DFT results

compound  system  functional  remark  O K-edge absorption cross section at the 1st of 4 peaks [Mb]  σ_peak (O K-edge, 2nd of 4 peaks) [Mb]  oxygen K-edge X-ray absorption cross section at peak 3 of 4 [Mb]  O K-edge XAS intensity at the top of peak 4 of 4 (as a cross section) [Mb]
a-InGaZnO4 obtained at a quenching rate of 3 K ps⁻¹  O atom (neighbours In at 2.09 Å (which has 4 O), In at 2.16 Å (6 O), In at 2.17 Å (6 O), In at 2.39 Å (6 O)), melt-quench model no. 3, without defects, 1 eV smearing, energy calibration from the experimental ZnO peak position  r2SCAN with a full core hole  not checked against measurements; a learned potential made the glass  0.89  0.84  0.84  0.37